DFT results

| Formula | Case | Method | Remark | Result |
|---|---|---|---|---|
| hydroxylated anatase TiO2(001) surface with a terminal OH density of 4.7 nm⁻² | reaction O-H* + Hf(NMe2)4 → O-Hf(NMe2)3* + HNMe2 (first ligand exchange), 1.28 nm² cell | r²SCAN+rVV10 | this method missed its lab check on barriers; no saddle was found | Ea (relative to the path's starting point) 0.00 eV; overall activation energy, largest rise from any state to a later one, with desorption included 0.60 eV |
| Si0.5Ge0.5(100)-(2×1), with one F on each dimer atom | etch step F2(g) → F (on a further Ge and a further Ge) + F (on its neighbour Si), with the surface's Ge-Ge parted (the first reaction of F2 near the Ge-Si back bond of (*Si)2GeF2; once the site has reacted with 1 F2), at a site where one Ge atom starts bonded to F at 1.72, F at 1.77, Si at 2.39, Si at 2.40 Å, 1.22 nm² cell | RPBE//r²SCAN+rVV10 | r2SCAN+rVV10 missed its lab check on barriers; another bond may react more easily; one random arrangement of the alloy; the saddle may be that of another motion | ΔE‡ relative to the adsorbed state 0.09 eV; energy of the TS referenced to the separated reactants 0.27 eV; reverse barrier 4.75 eV; Ea,overall (largest rise from any state to a later one) 0.27 eV |